Computed values

| formula | system | method | remark | result |
|---|---|---|---|---|
| the reaction Al(CH3)F2* → AlF2* + CH3* on Al-terminated D023-ZrAl3(110) | - | optB88-vdW//rev-vdW-DF2 | this method puts whole depositions too far uphill | reaction energy (each species adsorbed separately) 0.52 eV |
| reaction AlCl* → Al* + Cl* on Al/Rh-terminated RhAl(110) precovered with 4.9 AlCl per nm² | 1.01 nm² cell | r2SCAN+rVV10//rev-vdW-DF2 | this method puts whole depositions too far uphill; an adsorbed state may be short-lived | reaction energy (each species adsorbed separately) 1.38 eV |
| LaF3 surface with (0001) orientation | ligand transfer F* + SiHCl(CH3)2 → H* + SiFCl(CH3)2, which hands H to a top La atom (originally bonded to 9 F), 1.33 nm² cell | r2SCAN+rVV10 | not checked against measurements; a ligand lies under the surface in that form | reaction energy (from the separated reactants to the separated products, in the surface's lowest form found) 0.83 eV |
| bond scission in adsorbed CH2CH yielding C2H2* + H* on the Si/Ti-terminated (131) plane of the C54 polymorph of TiSi2 (Miller indices for a < b < c) | - | r2SCAN+rVV10//rev-vdW-DF2 | not checked against measurements | reaction energy (each species adsorbed separately) 0.15 eV |
| reaction chain-C6* → CCCCC* + C* on Al/Co-terminated CoAl(110) | chain-C6: a chain of bare carbon atoms | RPBE//rev-vdW-DF2 | not checked against measurements | reaction energy (each species adsorbed separately) 0.34 eV |
| SiO2 (amorphous, OH coverage 4.1 nm⁻²) | reaction O-H* + O-Ti(OEt)3* → (O)2Ti(OEt)2* + EtOH (later ligand exchange; following O-H* + Ti(OEt)4 → O-Ti(OEt)3* + EtOH; the grafted Ti is bonded to one O of the surface), 1.45 nm² cell | HSE06-D3(BJ)//r2SCAN+rVV10 | not checked against measurements; one patch of a glass that a learned potential made | reaction energy (to the separated products, at the best site found) 0.92 eV |
| β-Si3N4(0001) surface with 6.0 NH2 groups and 6.0 NH groups per nm² | etch step (*N)2Si(OH)2 + H2O(g) + H2O(g) → (*N)Si(OH)3 + *NH + H2O(g) (H2O breaking the Si-N back bond, with a second H2O as the proton's relay; once the site has reacted with 1 H2O; the site also has a dative bond to *NH2), 1.50 nm² cell | HSE06-D3(BJ)//r2SCAN+rVV10 | not checked against measurements; other bonds change too | reaction energy (from the separated reactants to the separated products, at the best site found) -1.47 eV |
| reaction Ti(N(CH3)2)(NH3)(Cp)* → Ti(N(CH3)2)(Cp)* + NH3* on N/Ti-terminated TiN(100) | - | RPBE//rev-vdW-DF2 | this method puts whole depositions too far uphill | reaction energy (each species adsorbed separately) -0.55 eV |
| bare (001) face of silicon in its (2×1) phase | reaction Al(CH3)3(g) → Al(CH3)2* + CH3* (dissociative adsorption; the two halves go to neighbouring atoms of two dimers in one row) at whichever two nearby dimer atoms give the lowest path (bare Si and bare Si), 2.36 nm² cell | r2SCAN+rVV10 | not checked against measurements; a state with two lone dangling bonds may have a lower, spin-polarized form | reaction energy (from the separated reactants to the product) -2.57 eV |
| reaction CO* → C* + O* on Si-terminated tetragonal WSi2(112) precovered with 14.5 Si per nm² | 1.24 nm² cell | r2SCAN+rVV10//rev-vdW-DF2 | not checked against measurements; the surface itself rearranges; the layer rearranges into a lower form than its reference; an adsorbed state may be short-lived; the search may have missed a lower arrangement of the layer | reaction energy (each species adsorbed separately) -2.44 eV |
| hydroxylated rutile SnO2(110) with 4.7 on-top OH and 4.7 bridging OH per square nanometre | reaction O-Sn(NMe2)3* + O3 → O-Sn(NMe2)2(NMeCH2-OOOH)* (oxidant's insertion; following O-H* + Sn(NMe2)4 → O-Sn(NMe2)3* + HNMe2; the grafted Sn is bonded to one O and one OH of the surface), 1.29 nm² cell | RPBE//r2SCAN+rVV10 | not checked against measurements; sensitive to the slab's thickness; the starting surface has a lower form | reaction energy (from the separated reactants to the product) -1.59 eV |
| the reaction cyclo[CCHCH2CHCHCHCHCH]* → cyclo[CCCH2CHCHCHCHCH]* + H* on Al/Cu-terminated θ-CuAl2(101) | - | r2SCAN+rVV10//rev-vdW-DF2 | not checked against measurements | reaction energy (each species adsorbed separately) 0.08 eV |
| reaction WH2Cp2* + O* → WH2(Cp)* + cyclo[CH(O)CHCHCHCH]* on W(110) | - | RPBE//rev-vdW-DF2 | this method puts whole depositions too far uphill; an adsorbate's ring lies on the surface, and has nearly left its metal | reaction energy (each species adsorbed separately) 0.89 eV |
| the reaction cyclo[C(CH2CH3)(SiCl)CHCHCHCH]* → (EtCp)* + SiCl* on Co/Si-terminated CoSi2(110) | - | r2SCAN+rVV10//rev-vdW-DF2 | not checked against measurements | reaction energy (each species adsorbed separately) -0.60 eV |
| amorphous-phase Al2SiO5 | reaction Si-O + HCl → Si-Cl + H-O of one molecule with one Si-O bond, at one 1.59 Å bond picked as typical, with the attacked Si bonded to 4 O, and the leaving O to 1 Si and 1 Al at an angle of 143° to the bond | rev-vdW-DF2 on r2SCAN+rVV10 geometries | the same calculation in r2SCAN+rVV10 missed its lab check on reaction energies; a learned potential made the glass; the search is unsure in glasses with a metal; the molecule splits at another bond first | reaction energy (from the free gas and the empty glass, negative if favourable) 1.56 eV |
| Br-Ge(100) surface (2×1, 1 Br on each dimer atom) | etch step (*Ge)2GeBr2 → the surface without it + GeBr2(g) (GeBr2 leaving; once the site has reacted with 1 Br2), 1.28 nm² cell | rev-vdW-DF2//r2SCAN+rVV10 | not checked against measurements; includes the strain of a crowded layer; one ligand starts as a bridge to another atom; other bonds change too | reaction energy (to the adsorbed products, before desorption) -0.27 eV |